With r²SCAN, we obtain for the point defect As_S (next to 1 Hf and 2 Ta) in HfTa2Pt2S10 (P-1) (1 in every 20 substituted) (remark: doubtful: it includes the strain energy of another functional's geometry) a ΔE_sub of 1.68 eV. With r²SCAN, we obtain for a (10-10) slab of MgCu3Ga2 (P63/mmc) (thickness t = 3.6 Å) (remark: doubtful) an average DOS within approximately ±0.2 eV of the Fermi level of 0.361 states/eV per atom. With optB88-vdW, we obtain for the neutral point defect V_S in ZnIn2SSe3 (P1) (35-atom host supercell) a calculated max. energy gap near EF of 1.314 eV and a calculated energy gap between occupied and unoccupied states of 1.314 eV. With GGA-PBEsol, we obtain for a (100) slab of Ti5In2Sn (I4/mmm) (thickness t = 10.3 Å) an E_surf of 1.59 J/m2. With OFR2, we obtain for SrPtIn (P31m) an average DOS within approximately ±0.4 eV of the Fermi level of 0.502 states/eV per atom. Calculations on NbWMo2Si8 (I4/mmm) with WC yield an average DOS within approximately ±0.4 eV of the Fermi level of 0.232 states/eV per atom. With r²SCAN, we obtain for the point defect C_N in Y2PtN2 (I4/mmm) (1 in every 10 substituted) an a of 3.461 Å, a length of lattice vector c of 12.66 Å, an average bond length at the dopant site (6 nearest neighbors) of 2.392 Å and a lattice volume change on a per-atom basis of 0.997 %. Calculations on the neutral point defect V_Cd (site 3 of 7) in Cd7ZnS5Se3 (P3m1) (48-atom host supercell) with AM05 (remark: doubtful: the moment doesn't fit the electron count, so bands are partly filled on this k-mesh) yield a calculated max. energy gap near EF of 0.796 eV and a calculated energy gap between occupied and unoccupied states of 0.000 eV. Calculations on a neutral vanadium interstitial in NbVI6 (P-31m) (24-atom host supercell) with PBEsol+DMFT yield a long-time d-shell moment in the paramagnet (maximum over sites) of 3.006 μB and a max. instantaneous d moment of 3.096 μB. With GGA-PBEsol, we obtain for the neutral point defect Zr_i in ZrWO4 (I41/amd) (24-atom host supercell) (remark: doubtful: a label or description may not fit the structure that was computed) an average DOS within approximately ±0.4 eV of the Fermi level of 0.423 states/eV per atom. Calculations on the (110) surface of NaAlF4 (Cmcm) (7.1 Å film) with HSE yield a calculated band gap Eg of 8.45 eV. With PET-MAD-S 1.6 (machine-learned potential), we obtain for Cd substituting for Ag (site 1 of 3) in SrMg2Ag9 (C2/m) (1 in 27) a ΔE_sub of -0.17 eV.